DFT results

With DFT (r2SCAN), we obtain for the (010) surface plane of CaYSi2 (Pmn2_1, #31) a surface energy per unit area of 1.12 J/m^2.

With r2SCAN+rVV10, we obtain for the (10-11) surface plane of Zn2HfS4 (P-3m1, #164) a surface energy per unit area of 0.53 J/m^2.

Calculations on the (10-10) surface plane of Cs2W3P3 (P-6m2, #187) with DFT-PBE yield a surface energy per unit area of 0.29 J/m^2.

With DFT (r2SCAN), we obtain for the (01-11) surface plane of Sc2AlF9 (P-3m1, #164) (remark: may be polar) a surface energy per unit area of 0.98 J/m^2.

With DFT (r2SCAN), we obtain for the (21-30) surface plane of Mg3Au (P6_3/mmc, #194) a surface energy per unit area of 0.98 J/m^2.

Calculations on the (0001) surface of Hf2S (P63/mmc) with r2SCAN+rVV10 yield a surface energy per unit area of 1.73 J/m^2.

With DFT-PBE, we obtain for the (01-15) surface plane of HgInAsTe (R3m, #160) a surface energy per unit area of 0.30 J/m^2.

Calculations on the (01-12) surface of NaTaF6 (R-3) with r2SCAN+rVV10 yield a surface energy per unit area of 0.23 J/m^2.

Calculations on the (111) surface plane of Y2OsHg (Fm-3m, #225) with r2SCAN+rVV10 yield a surface energy per unit area of 1.45 J/m^2.

With DFT (r2SCAN), we obtain for the (311) surface of Fe2TiSi (Fm-3m) (no spin) a surface energy per unit area of 3.68 J/m^2.

With r2SCAN+rVV10, we obtain for the (101) surface of Ruddlesden-Popper Ba2PbO4 (I4/mmm) a surface energy per unit area of 1.02 J/m^2.

Calculations on the (101) surface of HfHg (P4/mmm) with r2SCAN+rVV10 yield a surface energy per unit area of 1.69 J/m^2.